Computed values

When an O vacancy in a stack of amorphous SiO2 between TiN(001) electrodes with 1.7 more O per nm² (2.0 Å from the electrode's outer plane at interface 1, at a site bonded to 2 Si + 1 Ti, 8.6×10¹³ per cm²) is calculated with DFT (r2SCAN) (remark: one site in one model; not checked against measurements), the E^f at E_F of the metal electrode, vs. O2 molecules is 5.59 eV, the scavenging reaction energy, this site's O to an inner N site of the electrode with the N pushed interface-ward or into the interface, negative if favorable is 3.70 eV, the E_scav(O), this site → pre-existing V_N in the electrode (negative = exothermic) is 0.89 eV and the energy cost of taking O from this site to the nearer interface (negative = energy gain) is 1.63 eV.
We ran DFT (PBEsol) on the N_O substitution in the TaN(001)/amorphous Al2O3/TaN(001) sandwich (at interface 1, 2.1 Å away from the last atomic plane of the electrode, bonded to 2×Al and 1×Ta, 8.0×10¹³ cm⁻²) (remark: one site in one model; not checked against measurements) and found that its defect formation energy at the electrode Fermi level, referenced to N2 and O2 molecules is 2.66 eV.
We ran LAK on Si on Al's site in a stack of amorphous Al2O3 between TiN(001) electrodes (3.0 Å from the electrode's outer plane at interface 1, at a site bonded to 4 O, 8.6×10¹³ per cm²) (remark: one site in one model; includes a wider rearrangement of the stack; not checked against measurements) and found that its formation energy at the electrode's Fermi level (against Si and fcc Al) is 2.48 eV.
When silicon on titanium's site in a stack of monoclinic HfO2(001) sandwiched between Ti3AlC(001) electrodes (in the outermost electrode layer at interface 1, site coordinated by 4 Al, 1 C and 1 O, areal density 7.5×10¹³ cm⁻²) is calculated with hybrid DFT (HSE06) (remark: one site in one model; includes another atom's leaving its site; run without spin; a hybrid's energy for a metal is a doubtful reference; not checked against measurements), the defect formation energy at the Fermi level of the electrode, relative to Si and hcp Ti is 1.74 eV.
When oxygen vacancy in TiN(001)/a-ZrO2/TiN(001) stack (+5.2 O/nm²) (at interface 1, 1.9 Å away from the last atomic plane of the electrode, bonded to 1×Ti and 2×Zr, 8.6×10¹³ cm⁻²) is calculated with DFT (r2SCAN) (remark: one site in one model; only metastable here; includes a wider rearrangement of the stack; not checked against measurements), the E^f at E_F of the metal electrode, vs. O2 molecules is 5.58 eV, the scavenging reaction energy, this site's O to an inner N site of the electrode with the N pushed interface-ward or into the interface, negative if favorable is 5.38 eV, the E_scav(O), this site → pre-existing V_N in the electrode (negative = exothermic) is 0.84 eV and the energy cost of taking O from this site to the nearer interface (negative = energy gain) is 4.43 eV.
When substitutional Si at the Al site in amorphous Al2O3 between two Mo(110) electrodes (in the a-Al2O3 dielectric, 3.1 Å from the terminating plane of the electrode at interface 1, first shell of 4 O, density per area 8.9×10¹³ cm⁻²) is calculated with DFT (PBEsol) (remark: one site in one model; not checked against measurements), the formation energy at the electrode's Fermi level (against Si and fcc Al) is 1.37 eV.
When interstitial H in a stack of orthorhombic Hf0.5Zr0.5O2 between TiN(111) electrodes (2.6 Å inside the electrode from interface 1, 6.3×10¹³ per cm²) is calculated with DFT (PBEsol) (remark: one site in one model; not checked against measurements), the E^f at E_F of the metal electrode, vs. H2 molecules is 1.93 eV.
When W on Si's site in a stack of amorphous SiO2 between W(110) electrodes with 1.8 more O per nm² (2.2 Å from the electrode surface plane at interface 1, coordinated by 4 O, 8.8×10¹³ cm⁻²) is calculated with LAK (remark: one site in one model; the defect moves or rebonds away from this site; includes another atom's leaving its site; includes a wider rearrangement of the stack; not checked against measurements), the formation energy at the electrode's Fermi level (against bcc W and Si) is 2.46 eV.